{"formula": "[Pt(C₂O₄)₂]2- in aqueous media", "case": "square planar, singlet, ligand bound by 4 carboxyl O; ligand, in any protonation state: oxalate", "xc": "B3LYP-D4/C-PCM with no outer waters", "vibrational zero-point energy [kJ mol⁻¹]": 140.5, "coordination number of Pt": 4}